First-principles data

According to r²SCAN+U, Rb2VO3 (space group Cmcm) has a magnetic moment of 0.0 μB per atom.
At the r2SCAN meta-GGA level, YFe<sub>2</sub>Ge<sub>2</sub> (space group I4/mmm) shows a magnetic moment of 1.1 μB per atom.